{"compound": "otherwise H-covered Si(001)-2×1", "system": "reaction Si2H5* → SiH* + SiH4(g) (elimination from an adsorbed fragment; the group's SiH3 leaves with one of its own H atoms) at the two atoms of one dimer (Ge-Si2H5 and Ge-H), 2.36 nm² cell", "method": "RPBE//r²SCAN+rVV10", "remark": "not checked against measurements", "reaction energy (to the separated products) [eV]": 1.71, "reaction energy (to the adsorbed products, before desorption) [eV]": 1.78, "desorption energy of the gaseous product [eV]": -0.07}
{"compound": "gas-phase reaction Si(CH3)2(N(CH3)2)2 + Si(OH)(CH3)(OSiH3)2 → Si(CH3)(OSiH3)2(OSi(CH3)2(N(CH3)2)) + HN(CH3)2", "system": "second reactant: a molecular model of a silanol beside a methyl; surface modeled: a low-k organosilicate", "method": "PBE0-D3(BJ)//ωB97X-D3(BJ)", "remark": "not checked against measurements", "reaction enthalpy at 298 K [kJ/mol]": -78.6}
{"compound": "amorphous InGaZnO4", "system": "Ga atom (bonded to 4 O; to 5 O without the defect; 2.36 Å from the defect) at an O vacancy (charge 0; the missing O was bonded to 2 In, 1 Ga and 1 Zn; nearest metals In at 2.0 Å, In at 2.1 Å, Ga at 2.4 Å, Zn at 2.4 Å and In at 3.2 Å)", "method": "HSE06 on r²SCAN geometries", "remark": "such values missed their lab check; a learned potential made the glass", "quadrupole coupling C_Q of ⁷¹Ga [MHz]": -14.1}
{"compound": "Si dangling bond backed by two C and one N near the nitrided SiO2/4H-SiC(11-20) interface", "system": "0.6 Å into the 4H-SiC from interface 2, total charge 0, reaction: Si-H → bare Si + H in a nearby bond", "method": "r2SCAN", "remark": "one path at one site in one model; the bonds that change differ from those named; the same calculation in HSE06 missed its lab check", "forward barrier [eV]": 3.10, "reverse barrier [eV]": 0.42, "reaction energy (final less initial state) [eV]": 2.68}
{"compound": "dissociation of gaseous IrCl(PF3)⁻ into IrCl⁻ and PF3", "method": "ωB97M-V//ωB97X-D3(BJ)", "remark": "not checked against measurements; a ground state's spin is unsure", "dissociation energy at 0 K [eV]": 3.82}
{"compound": "amorphous indium gallium zinc oxide with an atomic ratio of In:Ga:Zn = 1:1:2", "system": "O atom (bonded to 2 Ga and 1 Zn at 1.84 to 1.97 Å) (the higher in coupling of 2 such), defect-free quenched configuration #5", "method": "HSE06 on r²SCAN geometries", "remark": "such values missed their lab check; a learned potential made the glass", "quadrupole coupling C_Q of ¹⁷O [MHz]": 4.35}
{"compound": "anatase TiO2", "space_group": "I41/amd", "system": "vacancy of Ti next to interstitial H, charge -3, C1 symmetry, atom: the defect's H, with 1 O as neighbours", "method": "r2SCAN", "single-atom (Einstein) wavenumber (stiffest axis, with all other atoms held) [cm-1]": 3164, "single-atom (Einstein) wavenumber (middle axis, with all other atoms held) [cm-1]": 945, "single-atom (Einstein) wavenumber (softest axis, with all other atoms held) [cm-1]": 608}
{"compound": "gas-phase dissociation CF3CH=CF2 → CF2=CH + CF3", "system": "parent molecule: 1,1,3,3,3-pentafluoropropene", "method": "CCSD(T)//ωB97X-D3(BJ)", "remark": "not checked against measurements", "bond dissociation energy at 0 K [eV]": 4.78}